Simulation summary

monoclinic HfO2 [P21/c], Si on Hf's site next to Sn on Hf's site, charge +1, spin 1/2, about C1 symmetry, nucleus: Hf with 7 O at 2.02 to 2.31 Å, 2.14 Å from the atom with the most spin by PBEsol on HSE06 geometries -> net spin on the atom (in its Voronoi cell) -0.004 electrons
4H-SiC [P63mc], vanadium (V, which isn't a vacancy) on Si's site, 4H polytype, charge 0, spin 1/2, on the quasi-cubic site of Si, about Cs symmetry, nucleus: Si with 4 C at 1.87 to 1.90 Å, 3.13 Å from the atom with the most spin, mean of 4 alike by PBEsol on HSE06 geometries (remark: a mean over unlike nuclei or directions; not a gapped ground state in this method) -> net spin on the atom (in its Voronoi cell) 0.008 electrons
diamond cubic Si [Fd-3m], Au on Si's site next to Se on Si's site, charge +2, spin 1/2, about Cs symmetry, nucleus: Si with 3 Si at 2.32 to 2.38 Å and 1 Au at 2.43 Å, 4.04 Å from the atom with the most spin, mean of 2 alike by r2SCAN on HSE06 geometries -> net spin on the atom (in its Voronoi cell) 0.075 electrons
ordered Hf₀.₅Zr₀.₅O₂ [Pc], substitutional scandium on the hafnium site next to substitutional tantalum on the hafnium site, polar orthorhombic phase, Hf and Zr in alternate (001) planes, charge +1, spin 1/2, about C1 symmetry, nucleus: Sc with 7 O at 2.11 to 2.42 Å, part of the defect, 2.16 Å from the atom with the most spin by PBEsol on HSE06 geometries -> net spin on the atom (in its Voronoi cell) -0.009 electrons
monoclinic ZrO2 [P21/c], Au on Zr's site, charge +2, spin 1/2, about C1 symmetry, nucleus: Au with 6 O at 1.96 to 2.07 Å, part of the defect, 2.89 Å from the atom with the most spin by PBEsol on HSE06 geometries -> net spin on the atom (in its Voronoi cell) -0.004 electrons
aluminum nitride (AlN), substitutional zirconium on the aluminum site next to an aluminum vacancy defect, charge 0, spin 1, about Cs symmetry, nucleus: Al with 4 N at 1.87 to 1.89 Å, 1.87 Å from the atom with the most spin, mean of 2 alike, the lower in isotropic coupling's size of 2 such by HSE06 hybrid DFT -> net spin on the atom (in its Voronoi cell) 0.001 electrons, net s spin on the atom (in its PAW sphere) -0.003 electrons, net p spin on the atom (in its PAW sphere) -0.005 electrons, net d spin on the atom (in its PAW sphere) 0.004 electrons
germanium (Ge), carbon–vacancy pair, at the measured lattice, charge -3, spin 1/2, about Cs symmetry, nucleus: C with 3 Ge at 1.99 to 2.00 Å, part of the defect and with the most spin by r2SCAN on HSE06 geometries -> net spin on the atom (in its Voronoi cell) 0.570 electrons